{"formula": "amorphous Ga-Zn-O with Ga:Zn = 1:5", "case": "Zn atom (bonded to 4 O; 3.97 Å from the defect) (the higher in shift of 2 such) at an O vacancy (charge 0; the missing O was bonded to 1 Ga and 3 Zn; nearest metals Zn at 1.4 Å, Zn at 1.8 Å, Zn at 1.9 Å, Ga at 3.0 Å and Zn at 3.4 Å)", "xc": "r2SCAN", "remark": "not checked against measurements; a learned potential made the glass; includes a lasting rearrangement of the glass; with the core hole its sign may differ", "initial-state Zn 1s core-level binding energy shift relative to the Zn average in the defect-free film [eV]": 0.38, "Zn 1s binding energy shift in the initial-state approximation, relative to the same atom without the defect [eV]": 0.03}
{"formula": "CCO* → C2* + O* on Ir(100)", "xc": "optB88-vdW//rev-vdW-DF2", "remark": "not checked against measurements", "reaction energy at infinite separation of the adsorbed species [eV]": 0.93}
{"formula": "hydroxylated monoclinic HfO2(-111), with 2.3 terminal OH and 2.3 bridging OH per nm²", "case": "band of the Si-N stretch of N bonded to two C, Hf and Si (mixed with the symmetric Si-C stretch of CH3 bonded to Si; one mode per cell) at the reacting site after the step O-H* + SiMe2(NMe2)2 → O-SiMe2(NMe2)* + HNMe2, 1.3 nm² cell", "xc": "PBEsol", "remark": "not checked against measurements; the product may have lower forms; rough, from few k-points", "infrared band strength per cell, summed over the two in-plane axes [km/mol]": 46}
{"formula": "a-InGaZnO (In:Ga:Zn = 10:1:1)", "case": "In atom (bonded to 6 O; 3.88 Å from the defect) at an O vacancy (charge 0; the missing O was bonded to 4 In; nearest metals In at 1.7 Å, In at 2.0 Å, In at 2.5 Å, In at 2.9 Å and Zn at 3.7 Å)", "xc": "LAK on r²SCAN geometries", "remark": "such values missed their lab check, which had only other elements; a learned potential made the glass", "indium-115 quadrupolar coupling C_Q [MHz]": -229}